[ωB97X-D3(BJ)] gaseous ReO⁺, quintet, cation of: rhenium monoxide (remark: a ground state's spin is unsure): Re partial atomic charge (Hirshfeld) = 1.12 e, O partial atomic charge (Hirshfeld) = -0.12 e, Hirshfeld spin population ρ_spin(Re) = 3.87, Hirshfeld spin population ρ_spin(O) = 0.13
[ωB97X-D3(BJ)] gaseous ReO(OH)⁻, doublet, anion of: hydroxooxorhenium: Re partial atomic charge (Hirshfeld) = -0.29 e, charge from Hirshfeld population analysis on the lone O bound to the central Re = -0.44 e, q_Hirshfeld(OH) = -0.27 e, Hirshfeld spin population ρ_spin(Re) = 1.03, Hirshfeld Nα − Nβ for the terminal O on the central Re = -0.03, Hirshfeld spin population of the OH ligand = 0.00
[ωB97X-D3(BJ)] gaseous ReH⁻, sextet, anion of: rhenium monohydride: Re partial atomic charge (Hirshfeld) = -0.76 e, H partial atomic charge (Hirshfeld) = -0.24 e, Hirshfeld spin population ρ_spin(Re) = 4.90, Hirshfeld spin population ρ_spin(H) = 0.10
[ωB97X-D3(BJ)] gaseous ReS, name: rhenium monosulfide (remark: a ground state's spin is unsure): Re partial atomic charge (Hirshfeld) = 0.31 e, S partial atomic charge (Hirshfeld) = -0.31 e, Hirshfeld spin population ρ_spin(Re) = 4.53, Hirshfeld spin population ρ_spin(S) = 0.47
[ωB97X-D3(BJ)] gaseous Re(OH)⁻, sextet, anion of: hydroxorhenium: Re partial atomic charge (Hirshfeld) = -0.61 e, q_Hirshfeld(OH) = -0.39 e, Hirshfeld spin population ρ_spin(Re) = 4.83, Hirshfeld spin population of the OH ligand = 0.17
[ωB97X-D3(BJ)] gaseous ReO3(OH)⁺, doublet, cation of: hydroxotrioxorhenium: Re partial atomic charge (Hirshfeld) = 1.14 e, least positive Hirshfeld partial charge on a single terminal oxygen at the rhenium center = -0.13 e, Hirshfeld charge of the most positive terminal O attached to the central Re = 0.00 e, q_Hirshfeld(OH) = 0.09 e, Hirshfeld spin population ρ_spin(Re) = -0.07, lowest Hirshfeld spin on a single terminal O at the Re centre = 0.04
[ωB97X-D3(BJ)] gaseous ReO2Me⁺, doublet, cation of: methyldioxorhenium: Re partial atomic charge (Hirshfeld) = 1.08 e, Hirshfeld charge q(O) per atom = -0.13 e, total Hirshfeld charge of the methyl group = 0.18 e, Hirshfeld spin population ρ_spin(Re) = 0.86, Hirshfeld atomic spin population of each O = 0.06, Hirshfeld spin population on CH₃ = 0.02
[ωB97X-D3(BJ)] gaseous ReCl3⁺, quartet, cation of: rhenium trichloride: Re partial atomic charge (Hirshfeld) = 0.69 e, Hirshfeld charge q(Cl) per atom = 0.10 e, Hirshfeld spin population ρ_spin(Re) = 2.52, Hirshfeld atomic spin population of each Cl = 0.16